{"compound": "CdGeO₂", "space_group": "P4mm", "method": "AM05", "computed electronic band gap [eV]": 0.5}